Simulation summary

gaseous SbCl2Br, name: bromodichloroantimony; CCSD(T)//ωB97X-D3(BJ) (remark: not checked against measurements); vertical ionization potential 10.33 eV; ionization energy (adiabatic) 10.07 eV; vertical electron affinity 0.48 eV; adiabatic electron affinity EA_ad 1.88 eV; E(neutral) − E(anion) at the anion's equilibrium geometry 3.61 eV
fluorinated monoclinic HfO2(001), with 7.6 bridging F per nm², recoil ejection of O from the surface, kick along the outward normal to the O atom, which has 2 O-Hf bonds to the surface and lies 0.21 Å below the highest atom, 1.06 nm² cell at 0 K; HSE06 on r²SCAN geometries (remark: not checked against measurements); neutral O removal energy at frozen geometry 9.47 eV
Rh [Fm3̄m, No. 225], [112̄]-oriented open step edge on the (111) face, obtained from the unreconstructed stepped (465) surface with single-layer steps and 13.3 Å terraces; DFT-PBEsol; relaxation-induced lowering of the step energy E_step per repeat unit along the edge 146 meV; number of missing neighbors within 3.20 Å per step period, in excess of those of the terraces 4; period along the step edge 4.62 angstrom; step height h 2.18 angstrom
slab model of the tetragonal Hf₀.₅Zr₀.₅O₂ (101) surface (P42/nmc, free-standing, 3 cation layers), 3.6 x 3.6 x 5.2 Å reference cell for hkl, interleaved Hf and Zr planes, uncovered surfaces; HSE06 on r²SCAN+rVV10 geometries (remark: this method missed its lab check; it may have no barrier to the lower form; only metastable; the k-mesh can miss a band edge); ionisation energy I from bulk E_v at the face with higher E_vac 8.33 eV; bulk-referenced IP of the surface with the lower vacuum energy 8.30 eV
β-Si₃N₄ [P6₃/m, No. 176], O–vacancy complex (O_N–v_N), charge 0, on the N site with 3 Si at 1.73 Å and the N site with 3 Si at 1.73 to 1.74 Å, atom: Si with 2 N at 1.83 Å and 2 Si at 2.32 to 2.49 Å, 1.1 Å from the defect; HSE06 ΔSCF on r²SCAN geometries (remark: such values missed their lab check; the frozen core may make Si's shifts 10 to 20% too large); ΔBE(Si 2p) vs. defect-free bulk -0.91 eV
second intermediate in the aqueous cleavage of the Si-N bond of SiH2(NH2)-NHSiH3 (a cluster model of hydrogen-rich nitride or polysilazane) by H3PO4, 3 further explicit waters, etchant at 1 mol/L, associative path; at this point: adduct; B3LYP-D4/C-PCM; d(Si–N) for the bond to the leaving group 2.007 angstrom; new Si–O bond length 1.667 angstrom; ∠(new ligand–central atom–leaving group) 90 degrees
α-quartz SiO2 [P3221], Os on Si's site, net spin 2 μB at charge +2 and 1 μB at charge +1; DFT-HSE06 (remark: the spin is unsure); ΔQ (+2/+1) 3.41 amu^½ Å; maximum displacement of any atom between the q = +2 and q = +1 geometries 0.37 angstrom
InGaZnO₄ [P2/m, No. 10], Ga–vacancy complex (Ga_Zn–v_Zn), cation-ordered supercell, global-minimum configuration found per charge state; DFT-HSE06 (remark: not checked against measurements); relaxation volume of the defect with charge -1, electron chemical potential at the VBM -3.3 Å^3; relaxation volume for q = -1, E_F at the CBM -7.0 Å^3; formation energy shift per percent of tensile biaxial (001) strain, q = -1, at E_F = E_V -41 meV/%; rate of change of formation energy with axial tensile strain, stress applied along [100] only, charge -1, electron chemical potential at the valence band maximum -7 meV/%
W(110) (clean surface), Mo(CO)6 adsorbed on a full inhibitor layer of pyridine (bound by pyridine → C5H4N* + ½ H2; 4.7 per nm²), less one molecule per cell,, slab cell with a surface area of 1.48 nm²; r²SCAN+rVV10; nearest-neighbour distance from the molecule's O to inhibitor H 2.57 angstrom; z-position of the precursor Mo relative to the top heavy atom of the undisturbed layer 2.5 angstrom; net Bader charge on the adsorbed molecule -0.07 e
a-ZrO₂, one Ne atom; r²SCAN on r²SCAN+rVV10 geometries (remark: not checked against measurements; a learned potential made the glass); ΔE_sol (free gas → lowest-energy site, negative if exothermic, median over 5 cells) 0.44 eV
TiAl [P4/mmm, No. 123], interstitial O atom (Oᵢ), lowest-energy site, O coordinated by 1 Al and 4 Ti, O from H₂O with H₂ as by-product; RPBE on rescaled r²SCAN geometries (remark: not checked against measurements; run without spin, though r2SCAN would give the crystal moments); solution energy E_sol excluding zero-point energy -0.66 eV; E_sol incl. r2SCAN ZPE -0.87 eV
1T-NiTe₂, DFT-r2SCAN optimised crystal structure; LAK (remark: without dispersion, so weakly bound layers or chains may lie too far apart); ρ₀λ product along a (constant mean free path approximation) 15.9 ×10⁻¹⁶ Ω m²; (ρ₀λ)_c, constant mean free path 15.2 ×10⁻¹⁶ Ω m²; ratio λ/⟨σ⟩ of mean free path to direction-averaged conductivity (constant λ) 15.6 ×10⁻¹⁶ Ω m²
OH-terminated amorphous Al₂O₃ (7.2 OH nm⁻²), reaction O-H* + MoO2Cl2 → O-MoO2Cl* + HCl at a full inhibitor layer of aniline (bound by aniline + OH* → C6H6N* + H2O; 4.5 per nm²), slab cell with a surface area of 1.11 nm²; optB88-vdW//r²SCAN+rVV10 (remark: not checked against measurements; an unconfirmed saddle; one patch of a glass that a learned potential made; the slab has a lower form); E_TS relative to the separated reactants 1.46 eV; energy barrier with respect to the adsorbed state 1.85 eV
isolated system of one neutral barium atom and one neutral thallium atom, state: lowest found, energy reference: free atoms; scalar-relativistic ωB97M-V (remark: not checked against measurements); V(r = 0.4 Å) 9419.9 eV; V(r = 0.45 Å) 6622.0 eV; V(r = 0.5 Å) 4813.8 eV; V(r = 0.6 Å) 2679.8 eV; V(r = 0.7 Å) 1558.4 eV; V(r = 0.8 Å) 954.8 eV
MgO(100) (clean surface), Si atom (bonded to 3 H and N; one of 2 alike) of intact adsorbed trisilylamine, adsorbate coverage of 0.71 per nm²; HSE06 ΔSCF on r²SCAN+rVV10 geometries (remark: not checked against measurements; at best metastable, as a reacted form is lower); Si 2p3/2 core-level shift (CLS) referenced to Si coordinated by 3 H and N in gas-phase SiH₃(NSi₂H₆) -1.55 eV
elementary step SiCl₃CH₃* + * → CH₃* + SiCl₃* on Ir(111); optB88-vdW//rev-vdW-DF2 (remark: not checked against measurements); reaction energy E_rxn, non-interacting separate adsorbates -0.99 eV
amorphous In-Ga-Zn-O (In:Ga:Zn = 10:1:1), O atom (bonded to 3 In; to 4 In without the defect; 3.34 Å from the defect) at interstitial H (charge -1; as H on metal; nearest metals In at 1.8 Å, In at 1.8 Å, In at 3.2 Å, In at 3.3 Å and In at 3.5 Å); HSE06 on r²SCAN geometries (remark: such values missed their lab check; a learned potential made the glass; usually not the lowest form at this charge; includes a lasting rearrangement of the glass); ¹⁷O quadrupole coupling C_Q (eQV_zz/h) 3.70 MHz
OH-terminated amorphous TiO₂ (4.1 OH nm⁻²), reaction C2H5O* → C2H4 + O* + H* at a full inhibitor layer of ethanol (bound by EtOH + OH* → C2H5O* + H2O; 4.1 per nm²), slab cell with a surface area of 1.46 nm²; transition-state theory on HSE06-D3(BJ)//r²SCAN+rVV10 (remark: r2SCAN+rVV10 missed its lab check on layers' densities and losses; one patch of a glass that a learned potential made; the loss may only thin the layer); lg(r_net / s⁻¹) per site, competing pathways excluded, T = 150 °C -5.2; lg(r_net / s⁻¹) per site, competing pathways excluded, T = 250 °C -1.9; lg(r_net / s⁻¹) per site, competing pathways excluded, T = 350 °C 0.4; lg(r_net / s⁻¹) per site, competing pathways excluded, T = 450 °C 2.0
Si₃H₈* → SiH₃SiH₂SiH₂* + H* on the Ni/Si-terminated NiSi(010) surface (lattice parameters b < a < c); rev-vdW-DF2 (remark: this method missed its lab check; an adsorbate has partly split; the barrier may be too low, as DFT didn't follow the whole path); activation energy from the adsorbed reactant 0.28 eV
ZrN [Fm3̄m, No. 225], vacancy-mediated migration of Na, substitutional on the Zr site, paired with V_Zr; RPBE on r²SCAN geometries (remark: not checked against measurements; activation energies built on it missed their lab check); migration barrier in all three dimensions 3.64 eV; highest saddle-point energy for solute jumps, relative to the most stable solute–vacancy pair 2.09 eV
layer of (100)-oriented o-Hf₀.₅Zr₀.₅O₂ with an amorphous SiO₂ underlayer, O atom (bonded to 2 Hf at 1.97 to 2.64 Å and 1 Zr at 2.03 Å; 2.7 Å from the defect's centre; 3.1 Å into the orthorhombic Hf0.5Zr0.5O2 from the interface) at an O vacancy (charge 0; 5.7 Å into the orthorhombic Hf0.5Zr0.5O2 from the interface) in a stack; PBEsol ΔSCF on HSE06 geometries (remark: atoms' shifts narrowly missed their lab check; one small model of the interface; the alloy is an ordered stand-in); O 1s chemical shift relative to the same atom in the absence of the defect -0.04 eV; O 1s chemical shift due to initial-state effects, relative to the same atom in the defect-free system 0.06 eV; O 1s chemical shift due to final-state effects, relative to the same atom in the defect-free system -0.10 eV
amorphous Ga2O3, O atom (bonded to 3 Ga; 2.84 Å from the defect) at an O vacancy holding one H (charge -1; as H on metal; the missing O was bonded to 4 Ga; nearest metals Ga at 1.2 Å, Ga at 1.5 Å, Ga at 3.2 Å, Ga at 3.4 Å and Ga at 3.4 Å); DFT-r2SCAN (remark: such values missed their lab check; a learned potential made the glass; metals trap two of the electrons, and in HSE06 such forms are almost never as stable as charge +1); ¹⁷O quadrupole coupling C_Q (eQV_zz/h) 5.68 MHz; quadrupolar asymmetry 0.30
the reaction Co(CO)3(NO)(g) + 3 H2O(g) → Co(s) + 3 CO2(g) + 3 H2(g) + NO(g); ωB97M(2) with measured sublimation enthalpies (remark: the same calculation in ωB97M-V missed its lab check); ΔH_r at 298 K 2.94 eV
the gas-phase dissociative ionization e⁻ + Zr(vinyl)(OMe)3 → Zr(vinyl)(OMe)2 + OCH3⁺ (rearranged) + 2 e⁻; B2GP-PLYP-D3(BJ)//ωB97X-D3(BJ) (remark: not checked against measurements); thermodynamic threshold (T = 0 K) 12.21 eV
isolated system of one neutral beryllium atom and one neutral aluminum atom, state: lowest found, energy reference: free atoms; scalar-relativistic Hartree-Fock (remark: not checked against measurements); V(r = 0.05 Å) 10735.5 eV; V(r = 0.07 Å) 6878.3 eV; V(r = 0.1 Å) 4117.1 eV; V(r = 0.125 Å) 2899.0 eV; V(r = 0.15 Å) 2136.7 eV; V(r = 0.2 Å) 1285.7 eV
Si₀.₅Ge₀.₅(100)(2×1) with one Cl per dimer atom, etch step Cl2(g) → Cl (held as an anion, near the surface but with no covalent bond to it) + Cl (on the site's own Si and its neighbour Ge), with the surface's Si-Ge parted (the first reaction of Cl2 near the Si-Si back bond of (*Ge)(*GeCl)(*Si)SiCl), A = 1.22 nm² per surface cell; transition-state theory on rev-vdW-DF2//r²SCAN+rVV10 (remark: r2SCAN+rVV10 missed its lab check on barriers; another bond may react more easily; one random arrangement of the alloy); log10 of the rate per vacant site in s⁻¹ for barrier crossing from the gas phase, 1 Torr and 25 °C -2.5; log10 of the rate per vacant site in s⁻¹ for barrier crossing from the gas phase, 1 Torr and 250 °C -0.4; log10 of the rate per vacant site in s⁻¹ for barrier crossing from the gas phase, 1 Torr and 600 °C 0.9; log10 of the rate coefficient in s⁻¹ for crossing the activation barrier from the adsorbed state, 25 °C 4.4; log10 of the rate coefficient in s⁻¹ for crossing the activation barrier from the adsorbed state, 250 °C 7.6
pristine p(2×2)-reconstructed Si(100) with buckled dimers, B atom (in BF2; bonded to 2 F, and to Si of the surface) of reacted BF3 (split into BF2 (on Si) and F (on Si)), adsorbate coverage of 0.85 per nm²; PBEsol ΔSCF on r²SCAN+rVV10 geometries (remark: its lab check passed, but had no case like this; other products may be lower; less sure, as electrons probably drifted into a level that the hole pulls down); E_B(B 1s) (adsorbate-free surface E_vac = 0, calibrated to one experimental line) 197.43 eV
gas-phase reaction Zn(OMe)2 + NH3 → Zn(NH2)(OMe) + MeOH; transition-state theory on ωB97M(2)//PBE0-D3(BJ) (remark: not checked against measurements; the saddle lies below the separated products; the reactants first form a complex; the barrier from the reactants' complex may be much higher); log10 of the pseudo-first-order rate constant in s⁻¹ at 100 Pa of co-reactant and 200 °C 3.1; log10 of the pseudo-first-order rate constant in s⁻¹ at 100 Pa of co-reactant and 300 °C 3.0; log10 of the pseudo-first-order rate constant in s⁻¹ at 100 Pa of co-reactant and 400 °C 3.0
amorphous In-Ga-Zn-O (In:Ga:Zn = 1:3:6), Zn atom (bonded to 4 O; 3.49 Å from the defect) at interstitial H (charge -1; as H on metal; nearest metals Ga at 1.6 Å, Zn at 1.9 Å, Ga at 2.5 Å, Zn at 3.2 Å and Zn at 3.5 Å); HSE06 on r²SCAN geometries (remark: such values missed their lab check; a learned potential made the glass; usually not the lowest form at this charge); zinc-67 quadrupolar coupling C_Q 24.4 MHz
bare Mo(110) slab, surface Mo atom (bonded to 10 Mo, and to O and C of the adsorbate; level with the adsorbate-free surface's top heavy atom; one of 3 alike) beside intact adsorbed tricarbonyl(2,3-dimethylbutadiene)ruthenium, adsorbate coverage of 0.89 per nm²; PBEsol ΔSCF on r²SCAN+rVV10 geometries (remark: its lab check passed, but had no case like this; at best metastable, as a reacted form is lower); Mo 3d5/2 core-level binding energy relative to E_F (calibrated against one experimental peak) 227.84 eV; ΔE_B(Mo 3d5/2) relative to the substrate line -0.06 eV
gas-phase reaction Al(CH3)F2 → AlF + CH3F; CCSD(T)//PBE0-D3(BJ) (remark: the same calculation in ωB97M-V missed its lab check on main-group barriers); ΔH‡(298 K), single step 439.7 kJ/mol
the gas-phase dissociative electron attachment e⁻ + PH(SiH3) → PH⁻ + SiH3; PBE0-D3(BJ)//ωB97X-D3(BJ) (remark: not checked against measurements); thermodynamic threshold (T = 0 K) 1.86 eV